ScBr3 (R-3): theory against experiment

Lattice constant a. In the lab it is 6.656 Å (BiI3 type) and 6.643 Å (FeCl3 type). Calculations give 6.668 Å with r2SCAN+D3(BJ).

Formation energy. Experiment gives -179.4 kcal/mol, or -1.945 eV/atom (formation enthalpy, 298 K), -742.7 kJ/mol, or -1.924 eV/atom (formation enthalpy, 298.15 K), -743.1 kJ/mol, or -1.925 eV/atom (formation enthalpy, 298 K) and -743.6 kJ/mol, or -1.927 eV/atom (formation enthalpy, 298 K). Calculations give -1.965 eV/atom with r2SCAN+D4, -1.954 eV/atom with r2SCAN+rVV10, -2.18 eV/atom with r2SCAN+D3(BJ) and -2.029 eV/atom with rVV10.

Band gap. Experiment gives 3.5 eV (optical gap, p to d band edge, approximate, optical absorption). Calculations give 3.16 eV with r2SCAN+SOC, 6.64 eV with evGW@r2SCAN, 4.41 eV with HSE06+D3, 3.29 eV with SCAN+rVV10, 5.74 eV with GW (G0W0 from HSE06), 2.91 eV with vdW-DF-cx, 3.34 eV with DFT (r2SCAN), 5.22 eV with r2SCAN0, 2.77 eV with DFT-LDA, 5.41 eV with GW (G0W0 from r2SCAN), 3.90 eV with TASK, 5.08 eV with DD-r2SCANH with spin-orbit coupling, 4.17 eV with hybrid DFT (HSE06) and 3.31 eV with r2SCAN+D3(BJ).

Cohesive energy. Experiment gives 3.68 eV per atom (heats of formation). Calculations give 4.12 eV/atom with r2SCAN+rVV10.

Lattice constant c. In the lab it is 18.803 Å (BiI3 type) and 18.765 Å (FeCl3 type). Calculations give 18.82 Å with r2SCAN+D3(BJ).

Density. In the lab it is 3.914 g/cm³ and 3.91 g/cm³ (293 K). Calculations give 3.95 g/cm³ with r2SCAN+rVV10, 3.86 g/cm³ with r2SCAN+D4 and 3.914 g/cm³ with r2SCAN+D3(BJ).